Computed values

SOGGA11 gives Na4Be4AsP3 [Imm2, #44] a formation energy of -0.60 eV per atom. r2SCAN meta-GGA predicts that MAX-phase Nb2GaC has a formation energy of -0.64 eV per atom. optB88-vdW gives PtCd [P4/nmm, #129] a formation energy of -0.19 eV per atom. HSE06 hybrid DFT predicts that Al2Ga2P2NSb [Pmm2] has a formation energy of -0.39 eV per atom. PBEsol+SOC predicts that Au2AgGa2 [P-3m1, #164] has a calculated electronic band gap of 0.00 eV. HSEsol+SOC predicts that AuPd2In3 [P4/mmm, #123] has a density of states within about 0.2 eV of the Fermi energy of 0.220 states/eV per atom. HSE06 hybrid DFT gives Mo3Rh2Co [P-6m2, #187] (remark: doubtful: the run may have ended in a false, metastable or unconverged electronic or spin state) a lowest ω_opt(Γ) (< 0 if imaginary) of -437.2 cm⁻¹. B1WC predicts that LiSr2BiO [P4/mmm, #123] has a calculated E_g^dir of 0.633 eV. PET-OMat-S (machine-learned potential) gives Ca3In2As4 [C2/m, #12] a bulk modulus of 34 GPa. DFT (PBEsol) predicts that Ta2NiAl3 [P63/mmc, #194] (at 5 GPa) has a density of states within about 0.4 eV of the Fermi energy of 0.432 states/eV per atom. SevenNet-l3i5 (machine-learned potential) predicts that Mg2RuGa3 [R-3m, #166] has an average volume per atom of 16.8 Å³ per atom. r2SCAN+D3(BJ) gives Au2SiS3 [Cmc21, #36] a harmonic average of the effective mass of holes over crystal directions of 0.620 m_0. HSE06 hybrid DFT predicts that VCuN [P4/nmm, #129] (at 12 GPa) has a calculated electronic band gap of 0.00 eV. HSE06 hybrid DFT gives HgZnSe2 [Pmc21] (on the lattice of HgCdSe2) a calculated E_g^dir of 0.637 eV. r2SCAN meta-GGA gives RbNa2CuSe2 [I4mm, #107] a calculated E_g^dir of 2.462 eV. PET-OMat-S+D3(BJ) (machine-learned potential) predicts that TiRuTe [F-43m, #216] has an average lattice thermal conductivity at room temperature of 28.11 W m-1 K-1 and a direction-averaged lattice contribution to the thermal conductivity at room temperature with every element isotopically pure of 30.31 W m-1 K-1.